Simulation summary

ErTe₂Tl (R-3m, rhombohedral) / r2SCAN+rVV10 / zz component of the Tl electric-field-gradient tensor in its principal axis system: -3.55 ×10²¹ V/m² / thallium electric field gradient (EFG) asymmetry parameter: 0.00 / zz component of the Te electric-field-gradient tensor in its principal axis system: 3.56 ×10²¹ V/m² / tellurium electric field gradient (EFG) asymmetry parameter: 0.00